DFT results

ωB97M-V//ωB97X-D3(BJ) predicts that ion-pair production in the gas phase (e + AsH2(SiH3) → SiH3⁺ + AsH2⁻ + e) (remark: not checked against measurements) has a thermochemical threshold energy at 0 K of 9.55 eV.
r²SCAN-D4//ωB97X-D3(BJ) gives the gas-phase dissociative ionization e⁻ + WCl → W⁺ + Cl + 2 e⁻ (remark: not checked against measurements; includes a large, rough spin-orbit shift) a thermochemical threshold energy at 0 K of 12.16 eV.
r²SCAN-D4//ωB97X-D3(BJ) gives the gas-phase dissociative ionization e⁻ + Ru(EtCp)(CO)2 → Ru(EtCp)(CO) + CO⁺ + 2 e⁻ (remark: not checked against measurements) a thermochemical threshold energy at 0 K of 16.41 eV.
ωB97M-V//ωB97X-D3(BJ) gives the gas-phase dissociative ionization e⁻ + CH2I → CH2⁺ + I + 2 e⁻ (remark: not checked against measurements) a thermochemical threshold energy at 0 K of 13.01 eV.
r²SCAN-D4//ωB97X-D3(BJ) gives e + RuH(CO) → CO + RuH+ + 2e (dissociative ionization, gas phase) (remark: not checked against measurements; a ground state's spin is unsure) a thermochemical threshold energy at 0 K of 10.88 eV.
B2GP-PLYP-D3(BJ)//ωB97X-D3(BJ) gives the gas-phase dissociative electron attachment e⁻ + Nb(O)Me → NbO + CH3⁻ (remark: not checked against measurements) a thermochemical threshold energy at 0 K of 2.61 eV.
r²SCAN-D4//ωB97X-D3(BJ) predicts that the gas-phase dissociative ionization e⁻ + Se(NH2)(OiPr) → Se(OiPr)⁺ + NH2 + 2 e⁻ (remark: not checked against measurements) has a thermochemical threshold energy at 0 K of 10.66 eV.
ωB97M-V//ωB97X-D3(BJ) gives the gas-phase ion-pair formation e⁻ + TaH2Cl3 → TaH2Cl2⁺ + Cl⁻ + e⁻ (remark: not checked against measurements) a thermochemical threshold energy at 0 K of 8.26 eV.
CCSD(T)//ωB97X-D3(BJ) predicts that the electron-attachment-induced fragmentation of vapor-phase GaCl2Br into GaCl2⁻ and neutral Br (remark: not checked against measurements) has a thermochemical threshold energy at 0 K of 0.48 eV.
r²SCAN-D4//ωB97X-D3(BJ) predicts that the gas-phase dissociative electron attachment e⁻ + ZnEtI → ZnEt⁻ + I (remark: not checked against measurements) has a thermochemical threshold energy at 0 K of 2.73 eV.
B2GP-PLYP-D3(BJ)//ωB97X-D3(BJ) gives the gas-phase ion-pair formation e⁻ + NEtMe → NEt⁺ (rearranged) + CH3⁻ + e⁻ (parent molecule: ethylmethylaminyl radical) (remark: not checked against measurements) a thermochemical threshold energy at 0 K of 9.99 eV.
PBE0-D3(BJ)//ωB97X-D3(BJ) gives the gas-phase dissociative ionization e⁻ + Rh(allyl)(CO)3 → Rh(allyl)(CO)2⁺ + CO + 2 e⁻ (remark: not checked against measurements) a thermochemical threshold energy at 0 K of 8.37 eV.